Simulation summary

extra Ge atom on the surface of free-standing puckered monolayer GeS by rev-vdW-DF2 (remark: an unsure charge correction; such values missed their lab check) => transition level above valence band (0/-1) 1.64 eV, transition level below conduction band (0/-1) 0.02 eV, transition level relative to the vacuum level (0/-1) -3.52 eV, transition level above valence band (-1/-2) 2.15 eV, transition level below conduction band (-1/-2) -0.50 eV, transition level relative to the vacuum level (-1/-2) -3.00 eV
amorphous In₂O₃ with one O atom replaced by N, at an O position whose bonds to In were 2.17, 2.18, 2.29 and 2.37 Å long before the defect was created by r2SCAN (remark: a learned potential made the glass; not checked against measurements, and a related check on crystals missed; one site in one model; in a larger cell the conduction band may take its electrons) => transition level above valence band (+1/-1) 1.39 eV
N substituting for O in free-standing monolayer SnO by dielectric-dependent range-separated hybrid r2SCAN (remark: the defect holds the carrier little better than the perfect sheet does; an unsure charge correction; such values missed their lab check) => transition level above valence band (-1/-2) 5.43 eV, transition level below conduction band (-1/-2) 0.19 eV, transition level relative to the vacuum level (-1/-2) -1.63 eV
monoclinic zirconium dioxide (P2₁/c, no. 14), tungsten incorporated on the zirconium sublattice (W_Zr), total spin moment of 2 μB in the 0 charge state and 3 μB in the -1 charge state by HISS (remark: this method missed its lab check) => transition level above valence band (0/-1) 5.39 eV, transition level below conduction band (0/-1) 0.74 eV
gallium arsenide (GaAs), gold incorporated on the gallium sublattice (Au_Ga) by DD-RSH-CAM (remark: spin-orbit coupling matters here, and is left out; may be too deep; less sure for a partly filled d or f shell) => transition level above valence band (0/-1) 0.56 eV, transition level below conduction band (0/-1) 1.02 eV, transition level above valence band (-1/-2) 0.85 eV, transition level below conduction band (-1/-2) 0.72 eV; vs experimental value: GaAs (F-43m): defect level above the valence band 0.397 eV (for Au, acceptor, substitutional, DLTS), defect level above the valence band 0.05 eV (for Au, acceptor, Hall effect)
monoclinic Al₇GaN₈ (Cm, no. 8), phosphorus incorporated on the nitrogen sublattice (P_N), ordered alloy structure, 2a position with a local environment of 3 Al and 1 Ga, site–neighbour distances averaging 1.91 Å by DD-RSH-CAM => transition level above valence band (+1/0) 1.38 eV, transition level below conduction band (+1/0) 4.60 eV
h-boron nitride (P6₃/mmc, no. 194), arsenic incorporated on the boron sublattice (As_B) by G0W0 from r2SCAN + r2SCAN+rVV10 relaxation energies (remark: the host's gap may be too narrow; not converged with the cell's size; not checked against measurements) => transition level above valence band (+1/0) 0.98 eV, transition level above valence band (0/-2) 5.61 eV
zinc-blende aluminum phosphide (F4̄3m, no. 216), tantalum interstitial (Taᵢ) by r2SCAN with HSE06 band edges (remark: a lower state may be missing; spin-orbit coupling matters here, and is left out; less sure for a partly filled d or f shell; a charge may not be stable; an unsure finite-size correction) => transition level above valence band (+3/+2) 0.03 eV, transition level below conduction band (+3/+2) 2.25 eV
zinc-blende GaSb (F-43m), As on Ga's site by HSE06 (remark: an unsure finite-size correction; spin-orbit coupling matters here, and is left out) => transition level above valence band (+1/0) 0.44 eV, transition level below conduction band (+1/0) 0.44 eV
β-silicon nitride, palladium interstitial (Pdᵢ) by r2SCAN with HSE06 band edges (remark: a lower state may be missing; less sure for a partly filled d or f shell; the host's gap may be too narrow) => transition level above valence band (+2/+1) 0.68 eV, transition level below conduction band (+2/+1) 5.08 eV, transition level above valence band (+1/0) 1.80 eV, transition level below conduction band (+1/0) 3.97 eV, transition level above valence band (0/-2) 5.08 eV, transition level below conduction band (0/-2) 0.68 eV
ZnInGaO4 (R3m), interstitial As by r2SCAN with HSE06 band edges (remark: a lower state may be missing; the guest may have taken a host atom's site; an unsure finite-size correction; the host's gap may be too narrow) => transition level above valence band (+5/+3) 1.44 eV, transition level below conduction band (+5/+3) 1.58 eV
gallium nitride (GaN), tantalum interstitial (Taᵢ) by HSE06 (remark: a lower state may be missing; spin-orbit coupling matters here, and is left out; less sure for a partly filled d or f shell; an unsure finite-size correction; the host's gap may be too narrow; the guest may have taken a host atom's site; this method missed its lab check) => transition level above valence band (+5/+3) 0.80 eV, transition level below conduction band (+5/+3) 2.41 eV